DFT results

Ba3MgSr (space group C2/m) | DFT-r2SCAN | elastic constant (C44) 8.8 GPa | elastic constant (C55) 8.0 GPa | elastic constant (C66) 7.3 GPa | elastic constant (C15) -2.5 GPa | elastic constant (C25) -0.6 GPa | elastic constant (C35) 4.1 GPa
Ge2SnY2 (space group P4/mbm) | DFT-r2SCAN (remark: elastically unstable) | elastic constant (C11) 45.8 GPa | elastic constant (C12) 128 GPa | elastic constant (C13) 47.4 GPa | elastic constant (C33) 146 GPa | elastic constant (C44) 21.2 GPa | elastic constant (C66) 12.7 GPa
PtInF6 (space group C2/m) | r2SCAN+rVV10 (remark: elastically unstable) | elastic constant (C46) 4.7 GPa
AsLa2Pt (space group Cmcm) | r2SCAN+rVV10 | elastic constant (C11) 127 GPa | elastic constant (C12) 45.6 GPa | elastic constant (C13) 72.8 GPa | elastic constant (C22) 109 GPa | elastic constant (C23) 59.1 GPa | elastic constant (C33) 119 GPa
BBeLiO3 (space group P-1) | DFT-r2SCAN | elastic constant (C44) 38.9 GPa | elastic constant (C55) 35.2 GPa | elastic constant (C66) 105 GPa | elastic constant (C14) -0.2 GPa | elastic constant (C15) -34.5 GPa | elastic constant (C16) -0.3 GPa
TmWO4Cl (space group P-1) | DFT-r2SCAN | elastic constant (C11) 110 GPa | elastic constant (C12) 79.5 GPa | elastic constant (C13) 46.3 GPa | elastic constant (C22) 144 GPa | elastic constant (C23) 49.8 GPa | elastic constant (C33) 105 GPa
I6InK3O18 (space group P-1) | DFT-r2SCAN | elastic constant (C24) -0.4 GPa | elastic constant (C25) -2.0 GPa | elastic constant (C26) 2.4 GPa | elastic constant (C34) -3.3 GPa | elastic constant (C35) 1.9 GPa | elastic constant (C36) 3.0 GPa
CaO4Zn3 (space group Cm) | DFT-r2SCAN | elastic constant (C11) 161 GPa | elastic constant (C12) 98.4 GPa | elastic constant (C13) 99.5 GPa | elastic constant (C22) 180 GPa | elastic constant (C23) 102 GPa | elastic constant (C33) 167 GPa
AgBaGa2Mg (space group Imm2) | DFT-r2SCAN | elastic constant (C11) 88.1 GPa | elastic constant (C12) 16.9 GPa | elastic constant (C13) 36.9 GPa | elastic constant (C22) 93.5 GPa | elastic constant (C23) 34.6 GPa | elastic constant (C33) 72.0 GPa
Ti3VFe2 (space group P4/mmm) | DFT-r2SCAN | elastic constant (C11) 305 GPa | elastic constant (C12) 72.2 GPa | elastic constant (C13) 101 GPa | elastic constant (C33) 300 GPa | elastic constant (C44) 81.2 GPa | elastic constant (C66) 71.2 GPa
Ag2CdSnTe2Se2 (space group Fmm2) | r2SCAN+rVV10 | elastic constant (C11) 66.7 GPa | elastic constant (C12) 30.6 GPa | elastic constant (C13) 40.7 GPa | elastic constant (C22) 71.7 GPa | elastic constant (C23) 43.2 GPa | elastic constant (C33) 57.8 GPa
AuGaSr2 (space group Amm2) | DFT-r2SCAN | elastic constant (C44) 19.8 GPa | elastic constant (C55) 16.0 GPa | elastic constant (C66) 13.4 GPa